When NbSnS$_{2}$Se$_{2}$ (space group P$\bar{3}$m1, No. 164) (+1.2% (0001) biaxial strain) is calculated with rVV10, the electronic DOS in a window of about ±0.2 eV centered on the Fermi energy is 0.431 states/eV per atom, the E(ε) − E(0) is 2.838 meV atom⁻¹ and the average in-plane stress (tensile positive) is 1.601 GPa.

We ran DFT-HSE06 on GaB2N2Sb (space group P3m1) and found that its electronic DOS in a window of about ±0.4 eV centered on the Fermi energy is 0.122 states/eV per atom.

When chalcopyrite AgGaTe$_{2}$ (-2.25% uniaxial deformation along [110]) is calculated with DFT-HSE06, the calculated minimum direct band gap is 1.227 eV, the E(ε) − E(0) is 2.532 meV atom⁻¹ and the uniaxial stress (tension positive) is -1.167 GPa. Experimentally, unstrained AgGaTe2 (chalcopyrite, I-42d) has a band gap of 1.32 eV (direct).

We ran DFT-r2SCAN on LuScIn$_{2}$N$_{4}$ (space group P2/m, No. 10) (remark: without LO-TO splitting) and found that its highest Γ-point phonon frequency is 609 cm⁻¹.

We ran DFT-r2SCAN on PtNiAl$_{2}$ (space group Fm$\bar{3}$m, No. 225) and found that its lattice constant a is 5.946 Å, its mass per unit volume is 9.723 g/cc and its ⟨d$_{NN}$⟩ is 2.575 Å.

When TaPt$_{2}$SSe$_{5}$ (space group P3m1, No. 156) (-1.6% (0001) biaxial strain) is calculated with HSE06+D3(BJ), the volume is 19.5 A^3/atom.

We ran DFT-PBEsol on Y$_{2}$Ru$_{2}$Ga (space group Immm, No. 71) and found that its Debye characteristic temperature from elastic data is 273.0 K.

We ran DFT-HSE06 on YTiN$_{2}$ (space group R$\bar{3}$m, No. 166) (in the unit cell of YHfN$_{2}$) and found that its calculated energy band gap is 0.00 eV.